Within PBEsol+DMFT, Fe3Ni [Immm] (at 4 GPa) is found to have a highest long-lived on-site d-electron moment in the paramagnetic (PM) phase of 1.860 μ_B and a maximum short-time (τ = 0) d-shell moment of 2.382 μ_B.
Within PBEsol+DMFT, Ru2O3 [C2/m] (on the lattice of V2O3) is found to have a highest long-lived on-site d-electron moment in the paramagnetic (PM) phase of 0.225 μ_B, a maximum short-time (τ = 0) d-shell moment of 1.435 μ_B and an effective mass enhancement of 1.288.
Zr2VSi2 [P4/mbm] was studied in PBEsol+DMFT, where its highest long-lived on-site d-electron moment in the paramagnetic (PM) phase equals 0.521 μ_B, its maximum short-time (τ = 0) d-shell moment equals 1.983 μ_B and its effective mass enhancement equals 1.304.
Within PBEsol+DMFT, NiO [R-3m] (+0.75% uniaxial strain along [1-100]) is found to have a highest long-lived on-site d-electron moment in the paramagnetic (PM) phase of 1.878 μ_B and a maximum short-time (τ = 0) d-shell moment of 1.908 μ_B.
Within PBEsol+DMFT, PtPdAuGa [P4mm] is found to have a highest long-lived on-site d-electron moment in the paramagnetic (PM) phase of 0.018 μ_B, a maximum short-time (τ = 0) d-shell moment of 0.692 μ_B and an effective mass enhancement of 1.008.
Within PBEsol+DMFT, Mg3HfTi2Ni6 [Cmmm] is found to have a highest long-lived on-site d-electron moment in the paramagnetic (PM) phase of 0.106 μ_B, a maximum short-time (τ = 0) d-shell moment of 1.625 μ_B and an effective mass enhancement of 1.234.
Nb4LiAlC2 [P-6m2] (on the lattice of Nb4ZnAlC2) was studied in PBEsol+DMFT, where its highest long-lived on-site d-electron moment in the paramagnetic (PM) phase equals 0.139 μ_B, its maximum short-time (τ = 0) d-shell moment equals 1.710 μ_B and its effective mass enhancement equals 1.095.
Co2Pd3 [C2/m] was studied in PBEsol+DMFT, where its highest long-lived on-site d-electron moment in the paramagnetic (PM) phase equals 1.847 μ_B and its maximum short-time (τ = 0) d-shell moment equals 1.972 μ_B.